First-principles data

AsBrSe (space group P6$_3$mc) was studied in r2SCAN+D4, where its atomic volume equals 26.0 Å^3/atom.
Within PBEsol+SOC, ScSiSm (space group I4/mmm) (on the lattice of LuScSi) is found to have a N(E) within ~0.2 eV of E$_F$ of 3.267 states/eV per atom, a highest spin magnetic moment among all atomic sites of 5.408 Bohr magnetons and a maximum on-site orbital magnetic moment (absolute value) of 1.919 Bohr magnetons.
InPSTe2 (space group Imm2) was studied in DFT-PBEsol, where its atomic volume equals 25.4 Å^3/atom.
Within DFT-PBEsol, Co$_5$MoRuW (space group C2) (-1.6% uniaxial strain along [010]) is found to have an atomic volume of 11.5 Å^3/atom.
Within DFT-r2SCAN, ordered GaP$_{0.6}$As$_{0.4}$ (space group C2) (-3% biaxial strain in the (010) plane) (remark: doubtful) is found to have an electron effective mass m* of 0.30 m0.
Mo$_3$NbSe$_7$Te (space group P3m1) was studied in rev-vdW-DF2, where its atomic volume equals 21.4 Å^3/atom.
Al$_6$CuNi$_3$ (space group P3m1) was studied in MACE-MPA-0 (machine-learned potential), where its atomic volume equals 14.0 Å^3/atom.
Within DFT-PBEsol, scheelite LuNbO4 (space group I41/a) is found to have an orientationally averaged effective hole mass (harmonic average) of 1.918 m0.
CH$_6$F$_6$N$_3$As (space group R$\bar{3}$m) was studied in r2SCAN+D4 (remark: doubtful), where its orientationally averaged effective hole mass (harmonic average) equals 6.381 m0.
Ba$_3$CaO$_{10}$Ti$_4$ (space group I4/mmm) was studied in MACE-MPA-0 (machine-learned potential), where its isotropic shear modulus μ (Hill approximation) equals 50.69 GPa, its isotropic Young's modulus in the Voigt–Reuss–Hill (VRH) scheme equals 132.8 GPa, its single-crystal elastic constant C11 equals 258.1 GPa, its single-crystal elastic constant C12 equals 80.53 GPa, its single-crystal elastic constant C13 equals 71.91 GPa and its single-crystal elastic constant C33 equals 136.4 GPa.
NiPt$_7$ (space group Fm$\bar{3}$m) (-3% uniaxial strain along [111]) was studied in DFT-HSE06, where its calculated bandgap energy equals 0.00 eV.
C$_9$H$_5$N (space group P$\bar{1}$) was studied in HLE16 (remark: doubtful), where its electron effective mass m* equals 3.73 m0.
Co$_4$NbPt (space group F$\bar{4}$3m) was studied in GAM, where its N(E) within ~0.2 eV of E$_F$ equals 1.515 states/eV per atom, its spin polarization P close to the Fermi level equals -70.21 % and its highest spin magnetic moment among all atomic sites equals 1.665 Bohr magnetons.
Within HSEsol, Co$_2$NiSn (space group P4/mmm) (on the lattice of Co2NiGa) is found to have a calculated bandgap energy of 0.00 eV.
Ba$_2$O$_4$Ta (space group I4/mmm) (+0.8% uniaxial strain along [001]) was studied in HSE12s, where its calculated bandgap energy equals 0.00 eV.
Within MACE-MPA-0 (machine-learned potential), Co$_2$Cu$_4$MnPt (space group Fmm2) (remark: without LO-TO splitting) is found to have a highest-frequency Γ mode without LO–TO splitting of 259 cm^-1.
Within PBEsol+DMFT, Fe4CoGe2 (space group R-3m) is found to have a largest long-lived d-shell local moment in the paramagnetic state of 1.999 Bohr magnetons and a max. d-shell μ$_{inst}$ of 2.402 Bohr magnetons.
Ba$_4$Hf$_3$O$_{12}$Sn (space group P4/mmm) was studied in SevenNet-l3i5 (machine-learned potential) (remark: without LO-TO splitting), where its highest-frequency Γ mode without LO–TO splitting equals 698 cm^-1.
Within DFT-HSE06, Cl$_6$CsP (space group F$\bar{4}$3m) is found to have a bulk modulus B of 5 GPa.
CoFe$_2$Ni$_5$ (space group Cmmm) was studied in DFT (LDA), where its N(E) within ~0.2 eV of E$_F$ equals 0.914 states/eV per atom, its spin polarization P close to the Fermi level equals -60.26 % and its highest spin magnetic moment among all atomic sites equals 2.704 Bohr magnetons.
GeIn (space group F$\bar{4}$3m) was studied in vdW-DF2, where its calculated bandgap energy equals 0.00 eV.
AcFeO6Br (space group P312) was studied in DFT-r2SCAN, where its crystal density equals 6.190 g cm⁻³, its mean distance to the closest neighbouring atom equals 1.983 Å, its a-axis lattice constant equals 5.162 Å, its c-axis lattice parameter equals 5.334 Å and its average nearest-neighbor distance at the 6-coordinate Br site equals 1.983 Å.
CdCl$_6$Sn (space group P312) was studied in DFT-PBEsol, where its crystal density equals 3.801 g cm⁻³, its mean distance to the closest neighbouring atom equals 2.482 Å, its a-axis lattice constant equals 6.222 Å, its c-axis lattice parameter equals 5.783 Å and its average nearest-neighbor distance at the 6-coordinate Cd site equals 2.637 Å.
PbSn$_3$ (space group I$\bar{4}$2d) was studied in DFT-PBEsol, where its atomic volume equals 28.1 Å^3/atom.
Within DFT-PBEsol, CaZr2Pt3 (space group P4/mmm) is found to have a N(E) within ~0.2 eV of E$_F$ of 0.730 states/eV per atom.
Ga$_3$Sc$_2$ (space group Immm) (+1% biaxial strain in the (100) plane) was studied in DFT-r2SCAN, where its N(E) within ~0.2 eV of E$_F$ equals 0.646 states/eV per atom, its strain energy per atom equals 1.717 meV per atom and its mean in-plane stress (negative in compression) equals 1.627 GPa.
Y4LuP5 (space group I4/m) was studied in DFT-HSE06, where its N(E) within ~0.2 eV of E$_F$ equals 0.049 states/eV per atom.
Ca$_2$Pb$_2$Sb$_2$Se (space group I4/mmm) was studied in DFT-r2SCAN, where its electron effective mass m* equals 0.46 m0.
PdTi (space group P4/nmm) was studied in DFT-r2SCAN, where its bulk modulus B equals 153 GPa.
Nb$_2$Si$_2$Ti (space group P4/mbm) (-2.25% biaxial strain in the (001) plane, other dimensions held) was studied in PET-OMat-S (machine-learned potential), where its strain energy per atom equals 21.53 meV per atom and its mean in-plane stress (negative in compression) equals -10.22 GPa.
Br$_4$Sb$_4$Se$_3$Te (space group P3m1) was studied in rVV10, where its atomic volume equals 31.5 Å^3/atom.
ScGe2SbTe5 (space group P3m1) (-2% biaxial strain in the (0001) plane) was studied in evGW0@PBEsol, where its calculated bandgap energy equals 0.60 eV.